{"compound": "process RhF(g) + e⁻ → Rh(g) + F⁺(g) + 2e⁻", "method": "B2GP-PLYP-D3(BJ)//ωB97X-D3(BJ)", "remark": "not checked against measurements; a ground state's spin is unsure; an atom's spin-orbit lowering may be too small", "thermodynamic threshold energy at 0 K [eV]": 21.27}
{"compound": "the gas-phase ion-pair formation e⁻ + SiMe3(StBu) → SiMe2(StBu)⁺ + CH3⁻ + e⁻", "method": "r²SCAN-D4//ωB97X-D3(BJ)", "remark": "not checked against measurements", "thermodynamic threshold energy at 0 K [eV]": 9.51}
{"compound": "gas-phase dissociative ionization e⁻ + GaMe2(SiMe3) → GaMe2⁺ + SiMe3 + 2 e⁻", "method": "ωB97M-V//ωB97X-D3(BJ)", "remark": "not checked against measurements", "thermodynamic threshold energy at 0 K [eV]": 8.86}
{"compound": "dissociative electron attachment to gas-phase GaF2Br yielding GaF2⁻ + Br", "method": "PBE0-D3(BJ)//ωB97X-D3(BJ)", "remark": "not checked against measurements", "thermodynamic threshold energy at 0 K [eV]": 0.73}
{"compound": "gas-phase dissociative ionization e⁻ + IrCp(C2Me2)(CO) → Ir(C2Me2)(CO) + Cp⁺ + 2 e⁻", "system": "C2Me2: 2-butyne", "method": "ωB97M-V//ωB97X-D3(BJ)", "remark": "not checked against measurements", "thermodynamic threshold energy at 0 K [eV]": 12.12}
{"compound": "gas-phase ion-pair formation e⁻ + Si(OMe) → Si⁻ + OCH3⁺ (rearranged) + e⁻", "method": "CCSD(T)//ωB97X-D3(BJ)", "remark": "not checked against measurements", "thermodynamic threshold energy at 0 K [eV]": 10.28}
{"compound": "process HfI(g) + e⁻ → Hf(g) + I⁺(g) + 2e⁻", "method": "ωB97M-V//ωB97X-D3(BJ)", "remark": "not checked against measurements; includes a large, rough spin-orbit shift; an atom's spin-orbit lowering may be too small", "thermodynamic threshold energy at 0 K [eV]": 13.66}
{"compound": "ion-pair production in the gas phase (e + HNSi → SiN⁺ + H⁻ + e)", "system": "parent molecule: iminosilylene", "method": "PBE0-D3(BJ)//ωB97X-D3(BJ)", "remark": "not checked against measurements", "thermodynamic threshold energy at 0 K [eV]": 14.67}
{"compound": "gas-phase ion-pair formation e⁻ + Sn(CH2Ph)Cl3 → SnCl3⁻ + CH2Ph⁺ + e⁻", "method": "B2GP-PLYP-D3(BJ)//ωB97X-D3(BJ)", "remark": "not checked against measurements", "thermodynamic threshold energy at 0 K [eV]": 5.46}
{"compound": "gas-phase dissociative electron attachment e⁻ + PHMe → PH⁻ + CH3", "method": "r²SCAN-D4//ωB97X-D3(BJ)", "remark": "not checked against measurements", "thermodynamic threshold energy at 0 K [eV]": 1.74}
{"compound": "process WO(g) + e⁻ → W(g) + O⁺(g) + 2e⁻", "method": "PBE0-D3(BJ)//ωB97X-D3(BJ)", "remark": "not checked against measurements; includes a large, rough spin-orbit shift; a ground state's spin is unsure", "thermodynamic threshold energy at 0 K [eV]": 20.63}
{"compound": "gas-phase dissociative electron attachment e⁻ + Ir(Me-amd)(cod) → Ir(Me-amd)⁻ (rearranged) + cod", "system": "Me-amd: N,N'-dimethylacetamidinato, cod: 1,5-cyclooctadiene", "method": "PBE0-D3(BJ)//ωB97X-D3(BJ)", "remark": "not checked against measurements; includes a large, rough spin-orbit shift", "thermodynamic threshold energy at 0 K [eV]": 4.32}
{"compound": "the gas-phase dissociative ionization e⁻ + Mo(MeCp)(CO)2 → Mo(MeCp)(CO)⁺ + CO + 2 e⁻", "method": "B2GP-PLYP-D3(BJ)//ωB97X-D3(BJ)", "remark": "not checked against measurements", "thermodynamic threshold energy at 0 K [eV]": 8.54}
{"compound": "process e⁻ + Nb(SH)2 → Nb(SH) + SH⁻ (dissociative attachment, gas phase)", "method": "CCSD(T)//ωB97X-D3(BJ)", "remark": "not checked against measurements", "thermodynamic threshold energy at 0 K [eV]": 1.53}
{"compound": "the gas-phase ion-pair formation e⁻ + LaCl2(SH) → LaCl2⁺ + SH⁻ + e⁻", "method": "ωB97M-V//ωB97X-D3(BJ)", "remark": "not checked against measurements", "thermodynamic threshold energy at 0 K [eV]": 7.64}
{"compound": "electron-impact fragmentation of ZnF(NH2) gas into the positive ion ZnF⁺ and the negative ion NH2⁻", "method": "CCSD(T)//ωB97X-D3(BJ)", "remark": "not checked against measurements", "thermodynamic threshold energy at 0 K [eV]": 12.24}
{"compound": "the gas-phase dissociative ionization e⁻ + Si(NMe2)2(NEtMe) → Si(NMe2)2⁺ + NEtMe + 2 e⁻", "method": "r²SCAN-D4//ωB97X-D3(BJ)", "remark": "not checked against measurements", "thermodynamic threshold energy at 0 K [eV]": 9.23}
{"compound": "the gas-phase ion-pair formation e⁻ + AlMeBr2 → AlBr2⁻ + CH3⁺ + e⁻", "method": "r²SCAN-D4//ωB97X-D3(BJ)", "remark": "not checked against measurements", "thermodynamic threshold energy at 0 K [eV]": 11.13}
{"compound": "dissociative electron attachment to gas-phase MoO2(NH2)2 yielding MoO(NH2)2⁻ + O", "method": "PBE0-D3(BJ)//ωB97X-D3(BJ)", "remark": "not checked against measurements", "thermodynamic threshold energy at 0 K [eV]": 5.77}
{"compound": "loss of O⁻ from CrO2Cl(NH2) on gas-phase electron attachment to leave neutral CrOCl(NH2)", "method": "B2GP-PLYP-D3(BJ)//ωB97X-D3(BJ)", "remark": "not checked against measurements; the double hybrid and the other functionals disagree; spin-contaminated", "thermodynamic threshold energy at 0 K [eV]": 4.78}
{"compound": "gas-phase dissociative electron attachment e⁻ + GeCl(OEt) → GeCl + OEt⁻", "method": "ωB97M-V//ωB97X-D3(BJ)", "remark": "not checked against measurements", "thermodynamic threshold energy at 0 K [eV]": 2.32}
{"compound": "loss of I⁻ from TiI2 on gas-phase electron attachment to leave neutral TiI", "method": "PBE0-D3(BJ)//ωB97X-D3(BJ)", "remark": "not checked against measurements", "thermodynamic threshold energy at 0 K [eV]": 0.61}
{"compound": "the gas-phase dissociative ionization e⁻ + Mo(CO)5(PF3) → Mo(CO)4(PF3) + CO⁺ + 2 e⁻", "method": "ωB97M-V//ωB97X-D3(BJ)", "remark": "not checked against measurements", "thermodynamic threshold energy at 0 K [eV]": 15.83}
{"compound": "gas-phase ion-pair formation e⁻ + GaMe2(CH2SiMe3) → GaMe(CH2SiMe3)⁺ + CH3⁻ + e⁻", "method": "B2GP-PLYP-D3(BJ)//ωB97X-D3(BJ)", "remark": "not checked against measurements", "thermodynamic threshold energy at 0 K [eV]": 8.80}
{"compound": "dissociative electron attachment to gas-phase H2NO yielding HNO⁻ + H", "method": "PBE0-D3(BJ)//ωB97X-D3(BJ)", "remark": "not checked against measurements", "thermodynamic threshold energy at 0 K [eV]": 2.42}
{"compound": "gas-phase dissociative ionization e⁻ + TiCl(OMe)2 → Ti(OMe)2 + Cl⁺ + 2 e⁻", "method": "CCSD(T)//ωB97X-D3(BJ)", "remark": "not checked against measurements", "thermodynamic threshold energy at 0 K [eV]": 17.90}
{"compound": "gas-phase BF(OH)⁺ production via e⁻ + BF(OH)2 → BF(OH)⁺ + OH + 2e⁻", "method": "ωB97M-V//ωB97X-D3(BJ)", "remark": "not checked against measurements", "thermodynamic threshold energy at 0 K [eV]": 13.86}
{"compound": "reaction SnH2(AsH3)(g) + e⁻ → SnH(AsH3)⁺(g) + H(g) + 2e⁻", "method": "r²SCAN-D4//ωB97X-D3(BJ)", "remark": "not checked against measurements", "thermodynamic threshold energy at 0 K [eV]": 9.18}
{"compound": "ion-pair production in the gas phase (e + CHCl2Br → CHClBr⁺ + Cl⁻ + e)", "method": "B2GP-PLYP-D3(BJ)//ωB97X-D3(BJ)", "remark": "not checked against measurements", "thermodynamic threshold energy at 0 K [eV]": 7.70}
{"compound": "gas-phase EI fragmentation pathway CoBr(CO)2 + e⁻ → Co(CO)2 + Br⁺ + 2e⁻", "method": "B2GP-PLYP-D3(BJ)//ωB97X-D3(BJ)", "remark": "not checked against measurements; the double hybrid and the other functionals disagree; spin-contaminated", "thermodynamic threshold energy at 0 K [eV]": 14.14}
{"compound": "reaction MoH(CO)5(g) + e⁻ → MoH(CO)4⁻(g) + CO⁺(g) + e⁻", "method": "PBE0-D3(BJ)//ωB97X-D3(BJ)", "remark": "not checked against measurements", "thermodynamic threshold energy at 0 K [eV]": 12.57}
{"compound": "gas-phase dissociative electron attachment e⁻ + HfCp(NH2)3 → HfCp(NH2)2 + NH2⁻", "method": "r²SCAN-D4//ωB97X-D3(BJ)", "remark": "not checked against measurements", "thermodynamic threshold energy at 0 K [eV]": 3.65}